DFT results

Q: What does r2SCAN on r2SCAN+rVV10 geometries give for a surface Pt atom (bonded to 9 Pt, and to Si of the adsorbate; 0.2 Å above the adsorbate-free surface's top heavy atom; one of 2 alike) beside the adsorbed product of the step SiMe3* → SiMe2* + Me* (earlier: SiMe3(NMe2) dissociates at its bond to NMe2) on bare Pt(111) slab (θ = 0.94 nm⁻²) (remark: the program warned about the relaxation's electronic state; the product may have lower forms)?
A: The Bader charge of Pt (ground state) is -0.49 e and the Bader charge of Pt (with the core hole, counting its charge) is -0.35 e.

Q: What does r²SCAN give for Zr-site Pt in amorphous Ni50Zr50 (site-averaged) (remark: a learned potential made the glass)?
A: The Bader charge of Pt is -1.44 e, the Bader volume of Pt is 22.9 Å³, the magnetic moment of Pt is 0 μB and the distance from Pt to its nearest atom is 2.59 Å.

Task: estimate the r²SCAN result for a Pt-for-Si substitution in IrSi in Pnma.
Answer: Bader charge of Pt -0.52 e, magnetic moment of Pt 0 μB, relaxation volume 4.7 Å³, shortest Pt-Si distance 2.53 Å and shortest Pt-Ir distance 2.63 Å